{"formula": "Mn-Ir compound MnIr3", "sg": "Pm-3m", "xc": "DFT (r2SCAN)", "d ln M/d ln V": 1.13, "B [GPa]": 285}
{"formula": "La3Mg4Ge4 (lanthanum magnesium germanide)", "sg": "Immm", "xc": "DFT (r2SCAN)", "d ln M/d ln V": 0.81, "B [GPa]": 60.5}
{"formula": "MnCo4Al5", "sg": "P4/mmm", "xc": "DFT (r2SCAN)", "d ln M/d ln V": 3.11, "B [GPa]": 148}
{"formula": "Zr3Co2In3", "sg": "P-62m", "xc": "DFT (r2SCAN)", "d ln M/d ln V": 1.76, "B [GPa]": 114}
{"formula": "Mn-Pd-Sn compound MnPd14Sn", "sg": "P4/mmm", "xc": "DFT (r2SCAN)", "d ln M/d ln V": 0.97, "B [GPa]": 174}
{"formula": "Ho2Ti3Si4 (holmium titanium silicide)", "sg": "P4_12_12", "xc": "DFT (r2SCAN)", "remark": "4f moments left out", "d ln M/d ln V": 4.77, "B [GPa]": 120}
{"formula": "Y-Co-Pt compound Y2CoPt", "sg": "Amm2", "xc": "DFT (r2SCAN)", "d ln M/d ln V": 1.11, "B [GPa]": 80.4}
{"formula": "Sr3HfV2O9 (strontium hafnium vanadium oxide)", "sg": "C2", "xc": "r2SCAN+U", "d ln M/d ln V": 0.68, "B [GPa]": 167}
{"formula": "Cu6ScO8", "sg": "Fm-3m", "xc": "DFT (r2SCAN)", "d ln M/d ln V": 0.46, "B [GPa]": 152}
{"formula": "Fe-Ga-Al compound FeGaAl", "sg": "I4mm", "xc": "DFT (r2SCAN)", "d ln M/d ln V": 3.02, "B [GPa]": 122}
{"formula": "Ir2O2F3", "sg": "C2/c", "xc": "DFT (r2SCAN)", "d ln M/d ln V": 0.93, "B [GPa]": 143}
{"formula": "V-Cr-Ga compound V4CrGa4", "sg": "I4/mmm", "xc": "DFT (r2SCAN)", "d ln M/d ln V": 3.89, "B [GPa]": 132}
{"formula": "monoclinic CeTaO4", "sg": "P2_1/c", "xc": "r2SCAN+U", "d ln M/d ln V": 0.07, "B [GPa]": 141}
{"formula": "V-Pt-Zn compound V4Pt5Zn", "sg": "P4/mmm", "xc": "DFT (r2SCAN)", "d ln M/d ln V": 4.24, "B [GPa]": 210}
{"formula": "Co-Ru-Al compound Co5RuAl6", "sg": "Cmmm", "xc": "DFT (r2SCAN)", "d ln M/d ln V": 12.8, "B [GPa]": 179}
{"formula": "Gd2CCl", "sg": "R-3m", "xc": "DFT (r2SCAN)", "d ln M/d ln V": 0.16, "B [GPa]": 69.6}
{"formula": "Mn3Ni2", "sg": "P4/mmm", "xc": "DFT (r2SCAN)", "d ln M/d ln V": 0.47, "B [GPa]": 128}
{"formula": "Fe-Co-Sn compound Fe2CoSn3", "sg": "Cmmm", "xc": "DFT (r2SCAN)", "d ln M/d ln V": 0.79, "B [GPa]": 95.8}
{"formula": "RuIrO4 (ruthenium iridium oxide)", "sg": "I4_1md", "xc": "DFT (r2SCAN)", "d ln M/d ln V": 3.08, "B [GPa]": 277}
{"formula": "Ti2NbZn3", "sg": "P4/mmm", "xc": "DFT (r2SCAN)", "d ln M/d ln V": 0.91, "B [GPa]": 128}
{"formula": "Cu2TaF8 (copper tantalum fluoride)", "sg": "P-3m1", "xc": "DFT (r2SCAN)", "d ln M/d ln V": -0.19, "B [GPa]": 63.3}
{"formula": "Ti-Cr-Pt compound TiCr2Pt9", "sg": "P4/mmm", "xc": "DFT (r2SCAN)", "d ln M/d ln V": 0.77, "B [GPa]": 242}
{"formula": "Ni-Pt-Ag compound NiPt5Ag2", "sg": "I4/mmm", "xc": "DFT (r2SCAN)", "d ln M/d ln V": 0.86, "B [GPa]": 200}
{"formula": "Sr2LaAl2O7", "sg": "I4/mmm", "xc": "DFT (r2SCAN)", "d ln M/d ln V": 0.21, "B [GPa]": 154}